Task: estimate the CCSD(T)//ωB97X-D3(BJ) result for the gas-phase dissociation NHEt → C2H5 + NH (parent molecule: ethylaminyl radical) (remark: not checked against measurements).
Answer: bond dissociation energy at 0 K 3.29 eV

Task: estimate the ωB97M-V//ωB97X-D3(BJ) result for the gas-phase dissociation CHBrI2 → CHBrI + I (remark: not checked against measurements).
Answer: bond dissociation energy at 0 K 1.86 eV

Q: What does r²SCAN-D4//ωB97X-D3(BJ) give for the gas-phase bond fission of AlI2 yielding AlI + I (remark: not checked against measurements)?
A: The bond dissociation energy at 0 K is 1.99 eV.

Task: estimate the PBE0-D3(BJ)//ωB97X-D3(BJ) result for the gas-phase dissociation ReO2F2 → ReOF2 + O (remark: not checked against measurements).
Answer: bond dissociation energy at 0 K 5.64 eV

Task: estimate the PBE0-D3(BJ)//ωB97X-D3(BJ) result for the gas-phase dissociation SnMe2(NH2)2 → SnMe2(NH2) + NH2 (remark: not checked against measurements).
Answer: bond dissociation energy at 0 K 3.08 eV

Task: estimate the B2GP-PLYP-D3(BJ)//ωB97X-D3(BJ) result for the gas-phase dissociation Ta(NtBu)(NH2) → Ta(NH2) + NtBu (remark: not checked against measurements; spin-contaminated).
Answer: bond dissociation energy at 0 K 6.16 eV

Task: estimate the PBE0-D3(BJ)//ωB97X-D3(BJ) result for the gas-phase dissociation SiF3(acac) → SiF3 + acac (acac: acetylacetonato) (remark: not checked against measurements).
Answer: bond dissociation energy at 0 K 4.61 eV

Q: What does CCSD(T)//ωB97X-D3(BJ) give for the gas-phase dissociation AlCl(SH) → Al(SH) + Cl (remark: not checked against measurements)?
A: The bond dissociation energy at 0 K is 3.26 eV.